Relaxed structures from a DFT study of these cases:
- the reaction Zr* + N2H4(g) → Zr(N2H4)* at a top Zr atom (originally bonded to 6 F; already out on the surface, 6.4 Å from its lattice site) on fluorinated monoclinic ZrO2(-111), with 18.0 F per nm²
- the reaction Zr(N2H4)* + 4 F* → Zr vacancy + ZrF4(N2H4)(g) at a top Zr atom (originally bonded to 6 F; already out on the surface, 6.4 Å from its lattice site) on fluorinated monoclinic ZrO2(-111), with 18.0 F per nm²
- the reaction Zr* + 4 F* → Zr vacancy + ZrF4(g) at a top Zr atom (originally bonded to 6 F; already out on the surface, 6.4 Å from its lattice site) on fluorinated monoclinic ZrO2(-111), with 18.0 F per nm²
- the reaction Zr* + 4 F* + N2H4(g) → Zr vacancy + ZrF4(N2H4)(g) at a top Zr atom (originally bonded to 6 F; already out on the surface, 6.4 Å from its lattice site) on fluorinated monoclinic ZrO2(-111), with 18.0 F per nm²
- a top Zr atom (originally bonded to 6 F; already out on the surface, 6.4 Å from its lattice site) carrying 1 N2H4 on fluorinated monoclinic ZrO2(-111), with 18.0 F per nm²

They can include metastable forms and reference structures, such as a clean host or a free molecule. Learned potentials proposed many of the starting structures, and made any amorphous part.

A slab (F48H4N2O48Zr36), relaxed in r2SCAN+rVV10 with the first 48 atoms held:
138
Lattice="11.9703 0 0 -4.9808 11.1149 0 0 0 30" pbc="T T F"
F 9.416 1.998 6.005
F 3.769 5.708 6.004
F -1.879 9.416 6
F 6.556 1.361 6.582
F 0.907 5.067 6.582
F 7.224 8.771 6.582
F 2.499 2.951 6.812
F 8.819 6.657 6.812
F 3.168 10.36 6.813
F -0.054 2.424 6.918
F 6.268 6.127 6.92
F 0.618 9.832 6.919
F 1.662 0.015 7.116
F 7.983 3.722 7.116
F 2.332 7.427 7.116
F 10.669 0.321 7.457
F 5.018 4.027 7.457
F -0.633 7.733 7.457
Zr 9.733 2.516 7.792
Zr 4.082 6.221 7.793
Zr -1.568 9.925 7.79
O 4.276 0.652 7.855
O -1.375 4.358 7.854
O 4.945 8.062 7.856
Zr 6.382 0.217 8.083
Zr 0.73 3.923 8.081
Zr 7.05 7.628 8.082
Zr 3.832 2.529 8.253
Zr -1.818 6.235 8.253
Zr 4.502 9.94 8.254
F 8.421 0.907 8.529
F 2.77 4.612 8.528
F -2.88 8.319 8.529
Zr 0.496 0.382 8.725
Zr 6.815 4.087 8.724
Zr 1.165 7.793 8.724
F 1.828 2.098 8.913
F 8.149 5.802 8.914
F 2.499 9.507 8.915
O 5.924 2.207 8.965
O 0.273 5.912 8.964
O 6.593 9.617 8.966
O -0.662 2.122 9.224
O 5.658 5.827 9.225
O 0.008 9.533 9.225
O 8.57 3.279 9.473
O 2.92 6.984 9.473
O -2.73 10.69 9.473
O 3.839 2.977 10.224
O -1.794 6.672 10.198
O 4.528 10.403 10.19
O 6.645 0.271 10.522
O 1.009 3.888 10.527
O 7.356 7.658 10.514
O 0.24 0.3 10.845
O 6.548 4 10.837
O 0.882 7.711 10.829
Zr -0.065 5.712 11.129
Zr 6.204 9.429 11.136
Zr 5.534 2.046 11.154
O 4.927 7.86 11.22
O 4.243 0.47 11.334
Zr -0.27 2.359 11.344
O -1.394 4.152 11.296
Zr 6.048 6.08 11.32
Zr 0.398 9.776 11.31
Zr 8.616 3.546 11.517
Zr 2.956 7.23 11.546
Zr -2.691 10.948 11.531
O 9.735 1.742 11.588
O 4.116 5.436 11.616
O -1.581 9.138 11.572
Zr 8.431 0.174 11.748
Zr -2.849 7.562 11.739
Zr 2.774 3.899 11.833
O 8.112 5.617 12.03
O 2.431 9.334 11.988
O 1.787 1.884 12.14
O 1.698 5.66 12.221
O 7.334 1.991 12.38
O -4 9.36 12.383
O -1.138 6.55 12.717
O 5.113 10.297 12.68
O 4.455 2.937 12.751
O -0.223 2.71 13.443
O 6.159 6.483 13.392
O 0.412 9.992 13.38
O 8.984 3.817 13.64
O 3.486 7.675 13.587
O -2.354 11.057 13.655
O 8.03 0.001 13.898
O -3.171 7.431 13.929
F 0.048 0.143 13.999
F 6.496 3.895 13.988
O 2.371 3.652 14.097
Zr 7.866 5.591 14.138
F 0.887 7.511 14.072
Zr 2.192 9.185 14.105
Zr 1.5 1.736 14.229
F 5.664 1.27 14.332
F 6.231 8.873 14.557
Zr -3.619 9.468 14.628
Zr 7.634 2.034 14.724
Zr 4.528 3.378 14.731
Zr -1.065 7.157 14.666
Zr 5.043 10.789 14.685
F 0.133 5.036 14.759
O 9.728 1.641 14.871
O 4.124 5.305 14.911
Zr -1.418 3.449 14.977
Zr 4.908 7.144 15.007
Zr -0.637 10.799 15.039
O -1.597 9.033 15.074
F 3.433 1.666 15.249
F -2.244 5.547 15.388
F 3.865 9.27 15.497
Zr 2.074 5.137 15.676
F 1.634 0.085 15.82
F 0.463 2.57 15.833
F 6.761 5.99 15.757
F 1.105 9.717 15.752
F 8.423 3.528 15.957
F 2.606 7.025 15.957
F 5.962 2.876 16.069
F 7.663 0.901 16.284
F 8.061 8.562 16.283
F -0.187 6.911 16.381
F 5.977 10.799 16.376
F 3.268 3.714 16.518
F 4.374 0.009 16.905
F 5.056 7.457 16.875
N -1.328 3.695 17.276
F 1.229 4.877 17.363
H 11.07 1.761 17.625
H 9.474 2.105 17.646
H -0.43 4.035 17.624
H 9.944 4.346 17.627
N 10.384 2.433 17.961

A slab (F48H4N2O48Zr36), relaxed in r2SCAN+rVV10 with the first 48 atoms held:
138
Lattice="11.9703 0 0 -4.9808 11.1149 0 0 0 30" pbc="T T F"
F 9.416 1.998 6.005
F 3.769 5.708 6.004
F -1.879 9.416 6
F 6.556 1.361 6.582
F 0.907 5.067 6.582
F 7.224 8.771 6.582
F 2.499 2.951 6.812
F 8.819 6.657 6.812
F 3.168 10.36 6.813
F -0.054 2.424 6.918
F 6.268 6.127 6.92
F 0.618 9.832 6.919
F 1.662 0.015 7.116
F 7.983 3.722 7.116
F 2.332 7.427 7.116
F 10.669 0.321 7.457
F 5.018 4.027 7.457
F -0.633 7.733 7.457
Zr 9.733 2.516 7.792
Zr 4.082 6.221 7.793
Zr -1.568 9.925 7.79
O 4.276 0.652 7.855
O -1.375 4.358 7.854
O 4.945 8.062 7.856
Zr 6.382 0.217 8.083
Zr 0.73 3.923 8.081
Zr 7.05 7.628 8.082
Zr 3.832 2.529 8.253
Zr -1.818 6.235 8.253
Zr 4.502 9.94 8.254
F 8.421 0.907 8.529
F 2.77 4.612 8.528
F -2.88 8.319 8.529
Zr 0.496 0.382 8.725
Zr 6.815 4.087 8.724
Zr 1.165 7.793 8.724
F 1.828 2.098 8.913
F 8.149 5.802 8.914
F 2.499 9.507 8.915
O 5.924 2.207 8.965
O 0.273 5.912 8.964
O 6.593 9.617 8.966
O -0.662 2.122 9.224
O 5.658 5.827 9.225
O 0.008 9.533 9.225
O 8.57 3.279 9.473
O 2.92 6.984 9.473
O -2.73 10.69 9.473
O 3.846 2.923 10.207
O -1.812 6.664 10.204
O 4.513 10.345 10.229
O 1.006 3.941 10.515
O 7.304 7.685 10.542
O 6.68 0.233 10.564
O 0.222 0.288 10.848
O 6.542 3.976 10.836
O 0.884 7.681 10.833
Zr 5.575 2.002 11.122
Zr -0.126 5.739 11.156
Zr 6.195 9.445 11.197
Zr -0.287 2.359 11.317
O -1.397 4.161 11.301
Zr 6.023 6.068 11.325
Zr 0.393 9.754 11.34
O 4.273 0.45 11.355
O 9.715 1.747 11.437
O 4.904 7.86 11.367
Zr 8.617 3.548 11.535
O 4.031 5.41 11.507
Zr 2.944 7.214 11.519
O -1.598 9.147 11.504
Zr -2.693 10.94 11.541
Zr 2.764 3.852 11.738
Zr 8.479 0.17 11.82
Zr -2.871 7.595 11.763
O 8.06 5.642 11.98
O 2.446 9.247 12.049
O 1.785 1.903 12.054
O 7.337 1.974 12.41
O 1.621 5.634 12.404
O -3.983 9.394 12.417
O 4.526 2.954 12.687
O -1.159 6.66 12.722
O 5.12 10.349 12.794
O -0.212 2.652 13.413
O 5.961 6.175 13.39
O 0.328 9.794 13.412
O 2.682 0.083 13.634
O 9.061 3.993 13.613
O 3.241 7.305 13.655
O 2.465 3.676 13.919
O -3.293 7.383 13.897
O 2.869 10.981 13.873
F 0.097 0.163 14.063
O 9.479 1.638 14.09
F 6.565 3.73 14.062
Zr 7.787 5.544 14.091
Zr 2.123 9.098 14.14
Zr 1.524 1.775 14.17
F 5.523 1.142 14.253
F 6.247 8.495 14.295
F 0.769 7.384 14.394
Zr 4.547 3.323 14.624
F -0.176 5.039 14.581
Zr 7.551 1.821 14.662
Zr 2.053 5.635 14.667
Zr -1.318 7.033 14.765
Zr -3.83 9.376 14.815
Zr 5.015 10.959 14.825
Zr -1.443 3.255 14.994
O -1.72 8.969 15.047
O 4.087 5.169 15.131
Zr 4.896 7.07 15.145
Zr -0.793 10.729 15.075
F 4.001 9.181 15.288
F 3.357 1.849 15.422
F 9.432 5.522 15.529
F 0.691 2.691 15.748
F 6.65 5.868 15.763
F 1.087 9.77 15.763
F -3.099 11.009 15.882
F 5.928 2.64 16.039
F 8.553 3.124 15.96
F 2.78 7.175 15.954
F 6.443 10.106 16.038
F 8.3 0.537 16.118
F 10.707 1.413 16.082
F 8.116 8.167 16.296
F 1.63 4.949 16.404
F -0.559 6.838 16.542
F 4.379 0.062 16.909
F 5.221 7.569 16.934
N -1.001 3.915 17.202
H -0.162 4.5 17.173
H -0.695 3.056 17.655
H 9.114 4.238 17.859
H -1.887 5.543 17.917
N -1.926 4.549 18.122

A slab (F48H4N2O48Zr36), relaxed in r2SCAN+rVV10 with the first 48 atoms held:
138
Lattice="11.9703 0 0 -4.9808 11.1149 0 0 0 30" pbc="T T F"
F 9.416 1.998 6.005
F 3.769 5.708 6.004
F -1.879 9.416 6
F 6.556 1.361 6.582
F 0.907 5.067 6.582
F 7.224 8.771 6.582
F 2.499 2.951 6.812
F 8.819 6.657 6.812
F 3.168 10.36 6.813
F -0.054 2.424 6.918
F 6.268 6.127 6.92
F 0.618 9.832 6.919
F 1.662 0.015 7.116
F 7.983 3.722 7.116
F 2.332 7.427 7.116
F 10.669 0.321 7.457
F 5.018 4.027 7.457
F -0.633 7.733 7.457
Zr 9.733 2.516 7.792
Zr 4.082 6.221 7.793
Zr -1.568 9.925 7.79
O 4.276 0.652 7.855
O -1.375 4.358 7.854
O 4.945 8.062 7.856
Zr 6.382 0.217 8.083
Zr 0.73 3.923 8.081
Zr 7.05 7.628 8.082
Zr 3.832 2.529 8.253
Zr -1.818 6.235 8.253
Zr 4.502 9.94 8.254
F 8.421 0.907 8.529
F 2.77 4.612 8.528
F -2.88 8.319 8.529
Zr 0.496 0.382 8.725
Zr 6.815 4.087 8.724
Zr 1.165 7.793 8.724
F 1.828 2.098 8.913
F 8.149 5.802 8.914
F 2.499 9.507 8.915
O 5.924 2.207 8.965
O 0.273 5.912 8.964
O 6.593 9.617 8.966
O -0.662 2.122 9.224
O 5.658 5.827 9.225
O 0.008 9.533 9.225
O 8.57 3.279 9.473
O 2.92 6.984 9.473
O -2.73 10.69 9.473
O 3.839 2.979 10.223
O -1.795 6.673 10.198
O 4.528 10.402 10.191
O 6.645 0.268 10.519
O 1.009 3.889 10.524
O 7.355 7.657 10.518
O 0.24 0.3 10.845
O 6.547 4.002 10.836
O 0.884 7.713 10.83
Zr -0.066 5.712 11.128
Zr 6.204 9.43 11.139
Zr 5.535 2.045 11.153
O 4.928 7.861 11.227
O 4.243 0.47 11.33
Zr -0.269 2.36 11.34
O -1.394 4.151 11.296
Zr 6.049 6.079 11.321
Zr 0.398 9.777 11.31
Zr 8.614 3.543 11.516
Zr 2.955 7.231 11.548
Zr -2.691 10.948 11.53
O 9.737 1.741 11.591
O 4.115 5.437 11.615
O -1.58 9.138 11.575
Zr -2.848 7.562 11.741
Zr 8.431 0.177 11.75
Zr 2.774 3.9 11.829
O 8.116 5.612 12.033
O 2.434 9.337 11.994
O 1.784 1.889 12.137
O 1.697 5.661 12.221
O 7.331 1.988 12.373
O -3.998 9.36 12.385
O 4.453 2.936 12.748
O -1.136 6.551 12.714
O 5.114 10.302 12.684
O -0.23 2.706 13.443
O 6.16 6.47 13.393
O 0.418 10.004 13.38
O 8.985 3.794 13.637
O 3.478 7.671 13.594
O -2.352 11.065 13.651
O 8.042 0.015 13.907
O -3.171 7.427 13.93
F 0.053 0.147 13.994
F 6.495 3.891 13.984
O 2.372 3.654 14.096
Zr 7.867 5.578 14.138
F 0.881 7.524 14.09
Zr 2.196 9.195 14.108
Zr 1.505 1.735 14.225
F 5.663 1.281 14.335
F 6.234 8.861 14.536
Zr -3.625 9.468 14.633
Zr 4.527 3.379 14.727
Zr -1.071 7.166 14.663
Zr 5.054 10.796 14.691
Zr 7.634 2.039 14.751
F 0.138 5.053 14.769
O 4.129 5.305 14.918
O 9.735 1.648 14.956
Zr -1.409 3.457 14.966
Zr 4.911 7.145 15.003
Zr -0.637 10.805 15.039
O -1.601 9.042 15.062
F 3.432 1.669 15.253
F -2.233 5.536 15.36
F 3.872 9.272 15.494
Zr 2.078 5.127 15.682
F 1.645 0.079 15.817
F 0.473 2.569 15.824
F 6.772 5.998 15.759
F 1.102 9.717 15.753
F 8.395 3.575 15.947
F 2.585 7.017 15.969
F 5.953 2.89 16.075
F 7.61 0.9 16.291
F 8.069 8.543 16.279
F -0.267 6.929 16.418
F 6.017 10.727 16.355
F 3.268 3.713 16.528
F 4.37 0.006 16.907
F 5.045 7.445 16.873
N -1.315 3.593 17.31
F 1.182 4.865 17.343
H -0.339 3.582 17.603
H 10.265 2.718 17.662
H 9.093 4.755 17.748
H -1.424 5.495 17.877
N -1.932 4.642 18.102

A slab (F48H4N2O48Zr36), relaxed in r2SCAN+rVV10 with the first 48 atoms held:
138
Lattice="11.9703 0 0 -4.9808 11.1149 0 0 0 30" pbc="T T F"
F 9.416 1.998 6.005
F 3.769 5.708 6.004
F -1.879 9.416 6
F 6.556 1.361 6.582
F 0.907 5.067 6.582
F 7.224 8.771 6.582
F 2.499 2.951 6.812
F 8.819 6.657 6.812
F 3.168 10.36 6.813
F -0.054 2.424 6.918
F 6.268 6.127 6.92
F 0.618 9.832 6.919
F 1.662 0.015 7.116
F 7.983 3.722 7.116
F 2.332 7.427 7.116
F 10.669 0.321 7.457
F 5.018 4.027 7.457
F -0.633 7.733 7.457
Zr 9.733 2.516 7.792
Zr 4.082 6.221 7.793
Zr -1.568 9.925 7.79
O 4.276 0.652 7.855
O -1.375 4.358 7.854
O 4.945 8.062 7.856
Zr 6.382 0.217 8.083
Zr 0.73 3.923 8.081
Zr 7.05 7.628 8.082
Zr 3.832 2.529 8.253
Zr -1.818 6.235 8.253
Zr 4.502 9.94 8.254
F 8.421 0.907 8.529
F 2.77 4.612 8.528
F -2.88 8.319 8.529
Zr 0.496 0.382 8.725
Zr 6.815 4.087 8.724
Zr 1.165 7.793 8.724
F 1.828 2.098 8.913
F 8.149 5.802 8.914
F 2.499 9.507 8.915
O 5.924 2.207 8.965
O 0.273 5.912 8.964
O 6.593 9.617 8.966
O -0.662 2.122 9.224
O 5.658 5.827 9.225
O 0.008 9.533 9.225
O 8.57 3.279 9.473
O 2.92 6.984 9.473
O -2.73 10.69 9.473
O 3.847 2.923 10.207
O -1.812 6.663 10.204
O 4.513 10.346 10.229
O 1.007 3.941 10.514
O 7.303 7.683 10.539
O 6.68 0.234 10.564
O 0.221 0.288 10.847
O 6.543 3.976 10.836
O 0.884 7.681 10.833
Zr 5.576 2.003 11.121
Zr -0.127 5.74 11.157
Zr 6.195 9.444 11.193
Zr -0.286 2.358 11.315
O -1.396 4.16 11.295
Zr 6.023 6.067 11.327
Zr 0.392 9.754 11.34
O 4.275 0.45 11.354
O 9.716 1.748 11.439
O 4.904 7.86 11.366
Zr 8.62 3.551 11.537
O 4.031 5.41 11.508
Zr 2.944 7.214 11.52
O -1.599 9.146 11.503
Zr -2.693 10.939 11.537
Zr 2.763 3.852 11.737
Zr 8.477 0.171 11.819
Zr -2.873 7.595 11.762
O 1.788 1.9 12.047
O 8.058 5.641 11.983
O 2.445 9.248 12.048
O 7.339 1.976 12.411
O 1.619 5.631 12.406
O -3.986 9.395 12.41
O 4.529 2.957 12.686
O -1.163 6.659 12.723
O 5.118 10.35 12.792
O -0.208 2.65 13.411
O 5.962 6.179 13.391
O 0.324 9.791 13.413
O 2.684 0.076 13.63
O 9.089 4.018 13.617
O 3.239 7.307 13.656
O 2.465 3.673 13.916
O -3.299 7.39 13.892
O 2.867 10.977 13.875
F 0.096 0.161 14.061
O 9.471 1.637 14.089
F 6.574 3.729 14.062
Zr 7.788 5.547 14.1
Zr 2.119 9.093 14.139
F 5.522 1.139 14.248
Zr 1.534 1.767 14.163
F 6.237 8.505 14.294
F 0.767 7.378 14.382
Zr 4.548 3.326 14.621
F -0.19 5.034 14.602
Zr 7.543 1.812 14.668
Zr 2.045 5.63 14.675
Zr -1.324 7.036 14.766
Zr -3.833 9.378 14.813
Zr 5.013 10.953 14.815
Zr -1.437 3.242 14.989
O 4.084 5.17 15.125
Zr 4.893 7.07 15.144
O -1.725 8.97 15.052
Zr -0.793 10.727 15.076
F 3.994 9.182 15.293
F 3.365 1.844 15.414
F 9.394 5.569 15.563
F 0.704 2.652 15.749
F 6.636 5.867 15.763
F 1.085 9.767 15.764
F 8.544 3.135 15.944
F -3.098 11.011 15.879
F 5.926 2.635 16.038
F 2.769 7.168 15.956
F 6.436 10.114 16.041
F 8.297 0.538 16.126
F 10.698 1.415 16.085
F 8.097 8.175 16.294
F 1.647 4.906 16.398
F -0.541 6.848 16.529
F 4.384 0.066 16.909
F 5.212 7.571 16.934
N -1.047 3.986 17.184
H -0.037 3.974 17.325
H -1.293 4.965 17.326
H 9.34 3.251 18.135
H 10.635 2.292 18.179
N 10.343 3.258 18.302

A slab (F48H4N2O48Zr36), relaxed in r2SCAN+rVV10 with the first 48 atoms held:
138
Lattice="11.9703 0 0 -4.9808 11.1149 0 0 0 30" pbc="T T F"
F 9.416 1.998 6.005
F 3.769 5.708 6.004
F -1.879 9.416 6
F 6.556 1.361 6.582
F 0.907 5.067 6.582
F 7.224 8.771 6.582
F 2.499 2.951 6.812
F 8.819 6.657 6.812
F 3.168 10.36 6.813
F -0.054 2.424 6.918
F 6.268 6.127 6.92
F 0.618 9.832 6.919
F 1.662 0.015 7.116
F 7.983 3.722 7.116
F 2.332 7.427 7.116
F 10.669 0.321 7.457
F 5.018 4.027 7.457
F -0.633 7.733 7.457
Zr 9.733 2.516 7.792
Zr 4.082 6.221 7.793
Zr -1.568 9.925 7.79
O 4.276 0.652 7.855
O -1.375 4.358 7.854
O 4.945 8.062 7.856
Zr 6.382 0.217 8.083
Zr 0.73 3.923 8.081
Zr 7.05 7.628 8.082
Zr 3.832 2.529 8.253
Zr -1.818 6.235 8.253
Zr 4.502 9.94 8.254
F 8.421 0.907 8.529
F 2.77 4.612 8.528
F -2.88 8.319 8.529
Zr 0.496 0.382 8.725
Zr 6.815 4.087 8.724
Zr 1.165 7.793 8.724
F 1.828 2.098 8.913
F 8.149 5.802 8.914
F 2.499 9.507 8.915
O 5.924 2.207 8.965
O 0.273 5.912 8.964
O 6.593 9.617 8.966
O -0.662 2.122 9.224
O 5.658 5.827 9.225
O 0.008 9.533 9.225
O 8.57 3.279 9.473
O 2.92 6.984 9.473
O -2.73 10.69 9.473
O 3.833 2.946 10.209
O -1.803 6.636 10.222
O 4.536 10.42 10.182
O 6.662 0.237 10.531
O 7.336 7.638 10.547
O 1.013 3.941 10.566
O 0.231 0.308 10.826
O 6.553 4.016 10.82
O 0.896 7.693 10.848
Zr 6.219 9.439 11.146
Zr 5.538 2.037 11.153
Zr -0.104 5.73 11.174
O 4.9 7.875 11.226
O 4.256 0.451 11.319
Zr -0.254 2.353 11.304
Zr 6.027 6.081 11.341
Zr 0.396 9.776 11.339
O -1.397 4.156 11.353
Zr 8.615 3.553 11.486
Zr 2.968 7.259 11.513
Zr -2.685 10.956 11.544
O 9.764 1.754 11.619
O 4.057 5.449 11.579
O -1.572 9.135 11.562
Zr 8.449 0.162 11.747
Zr 2.829 3.827 11.838
Zr -2.86 7.58 11.788
O 2.468 9.323 12.027
O 1.781 1.875 12.122
O 8.085 5.585 12.091
O 7.354 2.007 12.318
O -3.976 9.397 12.343
O 1.661 5.674 12.425
O 4.545 2.947 12.69
O 5.106 10.256 12.658
O -1.133 6.62 12.765
F -0.144 2.768 13.368
O 6.026 6.502 13.388
O 0.455 10.019 13.406
O 3.235 7.458 13.641
F 8.839 3.758 13.673
O -2.261 11.11 13.68
O 8.077 0.027 13.921
O -3.244 7.483 13.895
O 2.461 3.703 13.98
O 0.124 0.19 14.079
Zr 2.181 9.244 14.144
Zr 7.636 5.568 14.171
Zr 1.479 1.669 14.265
F 0.774 7.523 14.432
Zr 7.556 2.036 14.605
O 6.566 3.868 14.566
Zr 2.136 5.731 14.552
F 6.253 8.886 14.625
Zr -3.584 9.523 14.642
O 5.653 1.409 14.698
F 9.755 1.754 14.654
F 0.039 5.129 14.747
Zr 5.222 10.915 14.65
Zr 4.574 3.357 14.828
Zr -1.308 7.035 14.764
O 4.122 5.37 14.962
O -1.516 8.989 15.054
Zr -0.601 10.919 15.123
Zr 4.871 7.236 15.249
F 3.267 1.78 15.41
F 9.296 5.624 15.419
F 3.984 9.297 15.357
F 6.689 6.314 15.819
F 1.215 9.898 15.803
F 1.754 0.041 15.924
F 0.62 2.63 15.881
F 2.718 7.229 15.951
F -3.857 8.626 16.309
F 7.864 1.626 16.435
F 1.827 4.864 16.448
F 5.786 10.999 16.5
F 4.816 3.34 16.728
F -0.644 6.389 16.668
F 10.05 3.721 16.787
Zr -0.115 4.279 17.038
F -0.722 11.036 17.008
F 5.02 7.625 17.086
H -0.487 1.532 17.801
H 1.715 1.605 17.997
N -0.129 2.345 18.305
N 1.199 1.988 18.784
F 0.215 4.896 18.801
H -0.712 2.431 19.134
H 1.657 2.849 19.074

A slab (F48H4N2O48Zr36), relaxed in r2SCAN+rVV10 with the first 48 atoms held:
138
Lattice="11.9703 0 0 -4.9808 11.1149 0 0 0 30" pbc="T T F"
F 9.416 1.998 6.005
F 3.769 5.708 6.004
F -1.879 9.416 6
F 6.556 1.361 6.582
F 0.907 5.067 6.582
F 7.224 8.771 6.582
F 2.499 2.951 6.812
F 8.819 6.657 6.812
F 3.168 10.36 6.813
F -0.054 2.424 6.918
F 6.268 6.127 6.92
F 0.618 9.832 6.919
F 1.662 0.015 7.116
F 7.983 3.722 7.116
F 2.332 7.427 7.116
F 10.669 0.321 7.457
F 5.018 4.027 7.457
F -0.633 7.733 7.457
Zr 9.733 2.516 7.792
Zr 4.082 6.221 7.793
Zr -1.568 9.925 7.79
O 4.276 0.652 7.855
O -1.375 4.358 7.854
O 4.945 8.062 7.856
Zr 6.382 0.217 8.083
Zr 0.73 3.923 8.081
Zr 7.05 7.628 8.082
Zr 3.832 2.529 8.253
Zr -1.818 6.235 8.253
Zr 4.502 9.94 8.254
F 8.421 0.907 8.529
F 2.77 4.612 8.528
F -2.88 8.319 8.529
Zr 0.496 0.382 8.725
Zr 6.815 4.087 8.724
Zr 1.165 7.793 8.724
F 1.828 2.098 8.913
F 8.149 5.802 8.914
F 2.499 9.507 8.915
O 5.924 2.207 8.965
O 0.273 5.912 8.964
O 6.593 9.617 8.966
O -0.662 2.122 9.224
O 5.658 5.827 9.225
O 0.008 9.533 9.225
O 8.57 3.279 9.473
O 2.92 6.984 9.473
O -2.73 10.69 9.473
O 3.838 2.953 10.224
O -1.809 6.642 10.205
O 4.53 10.403 10.178
O 6.664 0.263 10.541
O 7.33 7.626 10.524
O 1.018 3.928 10.57
O 0.226 0.307 10.824
O 6.552 4.004 10.824
O 0.893 7.696 10.847
Zr 6.228 9.415 11.108
Zr 5.532 2.045 11.165
Zr -0.096 5.739 11.17
O 4.248 0.458 11.284
Zr -0.258 2.353 11.306
O -1.394 4.154 11.341
O 4.908 7.864 11.255
Zr 0.383 9.781 11.35
Zr 6.025 6.069 11.352
Zr 8.619 3.564 11.478
Zr 2.959 7.246 11.542
Zr -2.692 10.968 11.539
O 9.75 1.755 11.598
O 4.068 5.428 11.6
O -1.575 9.146 11.582
Zr 8.429 0.169 11.726
Zr -2.858 7.572 11.774
Zr 2.8 3.832 11.859
O 2.445 9.327 12.027
O 1.766 1.873 12.135
O 8.077 5.585 12.098
O -3.99 9.385 12.325
O 7.368 2.024 12.388
O 1.672 5.669 12.408
O 5.125 10.28 12.621
O 4.543 2.893 12.743
O -1.171 6.634 12.691
F -0.129 2.741 13.383
O 6.029 6.448 13.418
O 0.458 10.127 13.415
O 2.701 0.008 13.641
F 8.934 3.796 13.649
O 3.296 7.512 13.64
O 8.082 0.033 13.872
O -3.261 7.471 13.902
O 2.421 3.691 13.984
O 0.159 0.131 14.161
Zr 7.669 5.564 14.205
F 0.786 7.57 14.19
Zr 2.177 9.248 14.154
Zr 1.488 1.672 14.303
O 6.602 3.812 14.443
F -0.047 5.214 14.544
Zr 5.196 10.858 14.543
Zr 7.799 2.086 14.608
F 6.214 8.849 14.586
Zr -3.597 9.504 14.601
O 9.846 1.707 14.704
Zr 1.985 5.693 14.68
Zr -1.265 7.025 14.731
F 5.79 1.352 14.781
Zr 4.598 3.465 14.796
O 4.067 5.367 15.022
O -1.554 9.013 15.033
Zr 4.836 7.226 15.207
Zr -0.688 10.828 15.159
F 3.394 1.795 15.296
F 3.965 9.338 15.402
F 9.368 5.658 15.494
F 6.669 6.265 15.831
F 1.142 9.819 15.798
F 1.98 0.008 15.898
F 2.625 7.272 15.918
F 0.277 2.265 15.97
F 8.653 3.39 16.192
F 7.997 8.737 16.31
F 8.114 1.065 16.365
F 1.718 4.752 16.357
F -0.385 6.857 16.461
F 10.72 0.129 16.565
F 5.085 3.209 16.631
Zr 10.234 2.17 16.73
H -0.402 4.731 16.9
F 4.399 0.05 17.013
F 4.976 7.619 17.047
N -0.901 4.126 17.556
H -1.608 4.729 17.973
H 0.949 3.653 18.146
F 9.828 1.841 18.553
N 0.06 3.825 18.604
H -0.248 2.987 19.089
